First-principles data

ordered Si0.5Sn0.5 (#51) (-2.4% equibiaxial strain in (001), other strain components zero) was studied in PBE0, where its theoretical band gap equals 0.00 eV.